Computed values

| formula | space group | method | result |
|---|---|---|---|
| Na$_{8}$As$_{2}$Te | Immm | r2SCAN+rVV10 | energy above hull (E$_{hull}$) 19 meV per atom; cohesive energy 2.29 eV atom⁻¹; mass density 2.86 g/cm3; formation energy E$_{f}$ calculated with spin–orbit coupling (SOC) -0.676 eV atom⁻¹ |
| TiMo3Fe8 | P3m1 | r2SCAN meta-GGA | average QTAIM atomic volume of Ti 10.1 Å3; average QTAIM atomic volume of Mo 16.3 Å3; average QTAIM atomic volume of Fe 12.3 Å3 |
| Ba2Pd4CuSb3 | P-4m2 | r2SCAN meta-GGA | average volume per atom 23.3 A^3/atom |
| Y4N2Te3 | P21/c | r2SCAN+rVV10 | electron density-of-states effective mass 2.4 m0; CB effective density of states at 300 K 9.4e+19 per cm³; energy separation to the next conduction band 0.00 eV; hole effective mass 0.52 m0; hole DOS effective mass 0.99 m0; N$_{V}$ (300 K) 2.5e+19 per cm³ |